- monoclinic hafnium oxide, cobalt at an interstitial site, charge -1, atom: Hf with 7 O at 2.04 to 2.35 Å and 1 Co at 2.57 Å, 2.6 Å from the defect: r²SCAN ΔSCF (remark: such values missed their lab check, which had only other elements; the frozen core may make Hf's shifts 10 to 20% too large; less sure, as charge may have moved towards the hole) core-level Hf 4f binding-energy shift (relative to the perfect crystal) -1.06 eV, final-state (screening) part of the Hf 4f shift (relative to the perfect crystal) -0.44 eV